r2SCAN+U predicts that Sr3CuFe2O9 (P-3m1) has a strontium 4d density of states at the Fermi energy per eV per strontium atom of 0.021, a copper 3d density of states at the Fermi energy per eV per copper atom of 0.18, an iron 3d density of states at the Fermi energy per eV per iron atom of 0.11 and an oxygen 2p density of states at the Fermi energy per eV per oxygen atom of 0.51.
DFT (r2SCAN) gives Ag3Zn2Al6 (R-3m) a silver 4d density of states at the Fermi energy per eV per silver atom of 0.065, a zinc 3d density of states at the Fermi energy per eV per zinc atom of 0.012 and an aluminum 3p density of states at the Fermi energy per eV per aluminum atom of 0.27.